Calculations on aqueous Si-N bond rupture in the Si(NHSiH3)(OSiH3)(OH)-NHSiH3 cluster model of Si oxynitride with HF and H3O⁺ as co-reactants (1 M pre-complexed etchant, +3 explicit H2O, associative route) with PBE0-D3(BJ)/SMD//B3LYP-D4 (remark: this method missed its lab check) yield a Gibbs free energy of the product complex relative to the separated reactants at 25 °C of -61.4 kJ mol⁻¹. With TASK on r2SCAN geometries, we obtain for the F-43m InAs host with magnesium incorporated at 3.7% of the indium lattice positions (6.6×10²⁰ cm⁻³) (neutral dopants in a periodic supercell, lattice constants fixed at the undoped r2SCAN+rVV10 values, without SOC) (remark: the same calculation in HSE06 missed its lab check) a calculated dopant-induced band-gap change ΔEg between host-derived band edges of 0.087 eV. With PBE0-D3(BJ)//ωB97X-D3(BJ), we obtain for the gas-phase dissociative ionization e⁻ + CFClBrI → CFClI + Br⁺ + 2 e⁻ a thermochemical threshold at 0 K of 14.15 eV. With rev-vdW-DF2, we obtain for atomic Cl adlayer on Al/Ir-terminated IrAl(110) (1.02 nm² surface supercell) (remark: not checked against measurements) an average formation energy per adsorbate at a coverage of 8.8 nm⁻², relative to gas-phase Cl2 of -1.77 eV and an average formation energy per adsorbate at a coverage of 11.7 nm⁻², relative to gas-phase Cl2 of -1.41 eV. With HSE06 on r2SCAN geometries, we obtain for a Zn atom (bonded to 4 O at 1.88 to 2.04 Å) in non-crystalline Ga-Zn oxide of metal composition Ga:Zn = 1:2 (melt-quench model no. 2, without defects) (remark: such values missed their lab check; a learned potential made the glass) a nuclear quadrupole coupling constant C_Q of ⁶⁷Zn of 31.0 MHz. With r2SCAN+rVV10, we obtain for a wurtzite ZnO (11-20) slab model (space group P63mc, 14 cation layers, no substrate) (without adsorbed species) (remark: not checked against measurements) an average net cation charge from Bader analysis in cation layer 7 from the surface, mean of both surfaces of 1.27 e. With r2SCAN+rVV10, we obtain for the reaction [C4H10O2Si]H* + MoCl5 → [C4H10O2Si]MoCl4* + HCl at a full inhibitor layer of butyltrihydroxysilane (bound by Si(nBu)(OH)3 + H* → SiC4H11O2* + H2O; 2.8 per nm²) on a-SiO2 (4.1 OH/nm²) (1.45 nm² surface unit cell) (remark: not checked against measurements; an unconfirmed saddle; one patch of a glass that a learned potential made; the slab has a lower form) a transition-state energy referenced to the reactants at infinite separation of -0.11 eV and an Ea from the adsorbed state of 0.98 eV. Calculations on the loss of one O atom from adsorbed CO2 to the Rh(211) surface, leaving CO* and O*, at an oxygen precoverage of 15.0 atoms per nm² (1.07 nm² surface supercell) with optB88-vdW//rev-vdW-DF2 (remark: the same calculation in rev-vdW-DF2 missed its lab check on clean surfaces' barriers; the barrier may be too high, as the path starts above the reactants' lowest state; the layer rearranges into a higher form than its reference, and a lower one may exist; the search may have missed a lower arrangement of the layer; it binds differently on the clean surface) yield a ΔΔE_TS (covered − clean, each vs. gas phase) of 2.37 eV. Calculations on the bond-breaking step that turns adsorbed CH3CHCH into adsorbed CH3CCH plus hydrogen adatom on N/Ti-terminated TiN(100) with harmonic transition-state theory on r2SCAN+rVV10//rev-vdW-DF2 (remark: the same calculation in rev-vdW-DF2 missed its lab check on barriers) yield a log10 kf(200 °C) in s⁻¹ of -3.9, a log10 kf(300 °C) in s⁻¹ of -1.1, a log10 kf(400 °C) in s⁻¹ of 1.0 and a log10 of the site-normalized backward rate constant in s⁻¹ at unit coverages, 300 °C of 10.3. Calculations on the reaction N-H* + MoF6 → N-MoF5* + HF on a-Si3N4 with an areal density of 4.3 per nm² for NH2 and 4.3 per nm² for NH (1.16 nm² surface unit cell) with optB88-vdW//r2SCAN+rVV10 (remark: not checked against measurements; its edge-sharing tetrahedra may be unusually reactive; one patch of a glass that a learned potential made; the slab has a lower form) yield a reaction energy with the products still adsorbed, referenced to the separated reactants of -0.74 eV, a reaction energy between isolated reactants and isolated products of -0.47 eV and a gaseous product desorption energy of 0.28 eV. With HSE06-D3(BJ)//r2SCAN+rVV10, we obtain for the reaction Co* + Cl* + CH3OH(g) → Co(OCH3)* + HCl(g) at a top Co atom (originally bonded to 5 Cl) on (10-14) CoCl2 surface (surface unit cell of 1.49 nm²) (remark: not checked against measurements) a ΔE_uptake of the ligand of 0.54 eV. With harmonic transition-state theory on r2SCAN+rVV10//rev-vdW-DF2, we obtain for the elementary step SiClCH3* → CH3* + SiCl* on the Ru/Si-terminated (110) surface of RuSi in the CsCl structure type (remark: the same calculation in rev-vdW-DF2 missed its lab check on barriers) a log10 kf(200 °C) in s⁻¹ of -0.2, a log10 kf(300 °C) in s⁻¹ of 2.0, a log10 kf(400 °C) in s⁻¹ of 3.6 and a log10 of the site-normalized backward rate constant in s⁻¹ at unit coverages, 300 °C of 8.1. Calculations on aqueous [Cu(C2H8N2)(H2O)]⁺ (distorted trigonal planar, singlet, ligand bound by 2 amine N; ligand, in any protonation state: ethylenediamine) with ωB97M-V/SMD//B3LYP-D4 with no outer waters yield an ε_HOMO of -8.299 eV, a lowest unoccupied MO energy (orbital may be spatially diffuse) of 0.581 eV, a solvation energy from a continuum solvent model of -236.1 kJ mol⁻¹ and a dipole moment relative to the centre of mass of 1.74 D. Calculations on the Y vacancy on Al/Y-terminated D019 Al3Y(10-10) (unreconstructed, termination with the lowest surface energy) with GGA-PBEsol (remark: the same calculation in r2SCAN missed its lab check on pure metals' adatoms; a lower path may exist) yield an Em (∥ [001]) of 2.27 eV and an activation energy for diffusion along [001] (formation + migration), stoichiometric crystal at 300 °C of 3.11 eV. With r2SCAN + T-matrix and Boltzmann transport, we obtain for the Sb_Al defect in zinc-blende aluminium arsenide [F-43m, #216] (+2 charge state, 1 × 10²⁰ defects per cm³, excluding phonon scattering by free carriers) (remark: this method missed its lab check on dopants that give free carriers) a lattice thermal conductivity κL at room temperature in the mass-only approximation for defect scattering of 41.0 W/m-K. With PW6B95-D3(BJ)//ωB97X-D3(BJ), we obtain for the gas-phase ligand exchange Co(tmeda)Cl2 + BH3 → CoH(tmeda)Cl + BH2Cl (tmeda: tetramethylethylenediamine) (remark: not checked against measurements) a ΔH of reaction at 298 K of 83.0 kJ mol⁻¹. With RPBE//rev-vdW-DF2, we obtain for the reaction SiH3OH* → SiH3* + OH* on Mo(321) (remark: it probably has a faster way to split) a barrier height from the adsorbed reactant to the transition state of 0.53 eV and an apparent activation barrier, referenced to the gas-phase reactant of -1.14 eV. Calculations on the Ni_i defect in 4H-carborundum (μ_tot(q = +2) = 2 μB, μ_tot(q = +1) = 1 μB, q = +1 in a metastable atomic configuration) with r²SCAN (remark: such barriers missed their lab check, and real ones can be far lower) yield a classical hole capture barrier at charge +1 from the configuration coordinate diagram of 0.05 eV and a Marcus barrier for hole capture in charge state +1 of 0.04 eV. With HSE06 on r2SCAN geometries, we obtain for a Ga atom (bonded to 5 O at 1.88 to 1.96 Å) in InGaZnO4 in the amorphous phase (melt-quench model no. 1, without defects) (remark: such values missed their lab check; a learned potential made the glass) a ⁷¹Ga QCC (C_Q) of 20.2 MHz. With optB88-vdW//rev-vdW-DF2, we obtain for the dissociation of adsorbed CH3CHCH2 into adsorbed CH3CHCH and H on Ir(111) (remark: the same calculation in rev-vdW-DF2 missed its lab check) a barrier height from the adsorbed reactant to the transition state of 0.37 eV and an apparent activation barrier, referenced to the gas-phase reactant of -0.97 eV. Calculations on O interstitial in amorphous Ga2O3 (peroxide dumbbell when relaxed at charge 0, O–Ga bonds of 1.95/2.10 Å at one end and 1.93/2.01 Å at the other, εF at CBM, vs. ½O2) with HSE (remark: a learned potential made the glass; not checked against measurements, and a related check on crystals missed; a single hole may be bound too weakly; one site in one model) yield a defect formation energy, q = -1 of -0.71 eV. With r2SCAN-D4/SMD//B3LYP-D4, we obtain for the aqueous cleavage of the Si-Si bond of SiF-Si at a corner of a ten-atom cage cut from silicon and capped with H, as on a (111) face (a cluster model of silicon) by water (associative mechanism in pure water, 3 extra explicit H2O, alternative to the lowest-energy path found) (remark: this method missed its lab check; rough, as a constrained structure stands in for a saddle) an activation free energy at 25 °C (largest rise from the reactants or any earlier minimum) of 107.4 kJ mol⁻¹. Calculations on the reaction Ru(cymene)(chd)* → Ru(cyclo[C(CH(CH3)2)CHCHC(CH2)CHCH])(chd)* + H* on Ru(0001) (chd: 1,3-cyclohexadiene, cymene: p-cymene) with RPBE//rev-vdW-DF2 yield an apparent activation barrier, referenced to the gas-phase reactant of 1.45 eV. With GGA-PBEsol, we obtain for La-substituted Al0.83Sc0.17N in the zinc blende structure, with a La cation site fraction of 8.33% (relaxed lattice parameters and positions (zero stress), one Al36Sc8La4N48 SQS, no configurational averaging) (remark: not checked against measurements) a total energy relative to the wurtzite structure of 66.4 meV per formula unit.